When Rb<sub>2</sub>Au<sub>2</sub>SeS (space group Amm2) is calculated with HSE06 hybrid DFT, the calculated E<sub>g</sub> is 2.8 eV. We ran optB88-vdW on Au<sub>2</sub>AgNiIn<sub>2</sub> (space group P-4m2) (remark: doubtful: it includes the strain energy of another functional's geometry) and found that its E<sub>form</sub> is 0.0 eV per atom.